## Mg6Co4ZnCdSi4 (Cm, #8), using the Mg6Ir4ZnCdSi4 cell parameters
r2SCAN results
mean NN distance: 2.563 angstrom
average distance from the Co site to its 3 nearest neighbors: 2.400 angstrom